First-principles data

Crystal	System	Functional	Remark	Shortest bond length N-H [Å]	Longest bond length N-H [Å]	Bond length N-Zr [Å]	Hydrogen-bond length from H to its acceptor (donated to N) [Å]	Height above the adsorbate-free surface's top heavy atom [Å]
β-Si3N4(0001) with 6.0 NH2 and 6.0 NH per nm²	N atom (in C7H13N2Zr; bonded to 2 H and Zr; donating an H bond to N) of the adsorbed product of the step N-Zr(C5H5)(NMe2)2* + NH3 → N-Zr(C5H5)(NH2)(NMe2)* + HNMe2 (earlier: ZrCp(NMe2)3 binds at N-H and loses NMe2 as HNMe2), coverage 0.67 per nm²	r²SCAN+rVV10	the product may have lower forms	1.01	1.02	2.04	2.09	2.2